Simulation summary

compound	symmetry	theory	remark	net moment [μB/atom]
MnO	R-3m	r²SCAN+U	-	0.00
NiRuW	Pnma	r2SCAN meta-GGA	-	0.00
Cr2O4Sr	Pmmn	r²SCAN+U	-	0.00
NiAs-type CoSb	-	r2SCAN meta-GGA	-	0.00
Cl9Ga2KTe6	P1	r²SCAN+rVV10	-	0.00
CrNiSi2	P21	r2SCAN meta-GGA	-	0.00
GaO6Sr2Ta	I4/m	r2SCAN meta-GGA	-	0.00
Ni2Cu3	R-3m	r2SCAN meta-GGA	the magnetic order is undecided	0.00
ClMnO7Pb2Si2	P4bm	HSE06 hybrid DFT	-	0.00
OScZn	P21/c	r2SCAN meta-GGA	-	0.00
BaO7Te2	Imma	r2SCAN meta-GGA	-	0.00
GaMnSi	I4/mmm	r2SCAN meta-GGA	-	0.76
Cu2NiS5W	Cmcm	r²SCAN+rVV10	-	0.11
CFeO4Tl	P21212	r²SCAN+U	-	0.00
GeHfS	P4/nmm	r2SCAN meta-GGA	-	0.00
AuGeSe3	C2/m	r²SCAN+rVV10	-	0.00
NbSeF2	Cmmm	r²SCAN+rVV10	-	0.00
FePdAu2	P4/mmm	r2SCAN meta-GGA	-	0.00
MoV2W	F-43m	r2SCAN meta-GGA	-	0.00
C12F6NiTi	P-3	r²SCAN+rVV10	the magnetic order is undecided	0.10
AlSi6	I41/amd	r2SCAN meta-GGA	-	0.00
Ag2HfVO5	P4/nmm	r²SCAN+U	-	0.02
K4Cu2(O2)(OH)6·10H2O	P-1	r²SCAN+rVV10	-	0.00
Sr2TiSiO6	P21	r2SCAN meta-GGA	-	0.00
MoNi3Ti4	Pmma	r2SCAN meta-GGA	-	0.00
Ni2VW	P21/m	r2SCAN meta-GGA	-	0.03
CrCuO4Ti	P2/m	r²SCAN+U	-	0.00
CoIn2Te4	Cm	r2SCAN meta-GGA	the magnetic order is undecided	0.14
NaAg2Cu2Fe5Se10	P2	r2SCAN meta-GGA	-	0.00
NbCoB	Pmma	r2SCAN meta-GGA	the magnetic order is undecided	0.00
Lu3MgN	Pm-3m	r2SCAN meta-GGA	-	0.00
CoMn3Sc2	Cmcm	r2SCAN meta-GGA	-	0.41